First-principles data

According to TASK on r2SCAN geometries, boron-doped germanium (Fd-3m) with a substitutional dopant concentration of 6.8×10²⁰ cm⁻³ (1.56 at.%) (regularly spaced neutral dopants, constrained to the pristine r2SCAN cell, no SO coupling, CBM assigned to the L point) (remark: the same calculation in HSE06 missed its lab check) has a Burstein–Moss shift of the undoped host at the same hole concentration in the rigid-band approximation of 0.671 eV, an optical effective mass of the undoped host at the same hole concentration in the rigid-band approximation of 0.267 mₑ and an unscreened ħω_p (undoped host, rigid bands, same hole concentration) of 1.88 eV.

At the TASK on r2SCAN geometries level, cubic In₂O₃ (space group Ia-3) in which Zr replaces 3.12% of the In atoms (9.5×10²⁰ cm⁻³) (ordered neutral dopants, site CN = 6 (O neighbors), undoped-host lattice (r2SCAN), site sym. 2, w/o SOC) (remark: the same calculation in HSE06 missed its lab check; another form is close in energy, and other methods may prefer it) shows an increase in the optical gap ΔE_g,opt (undoped host, rigid bands, equal electron density) of 1.128 eV, an optical effective mass of the undoped host in the rigid-band approximation at the same electron concentration of 0.397 mₑ and an unscreened ħω_p (undoped host, rigid bands, same electron concentration) of 1.82 eV.